Calculated properties

DFT-PBEsol run on MgIn2O4 (magnesium indium oxide) (space group No. 63) finished: calculated direct band gap = 1.488 eV
GLLB-SC run on CdHgZn2S4 (cadmium mercury zinc sulfide) (space group No. 111) finished: calculated direct band gap = 1.983 eV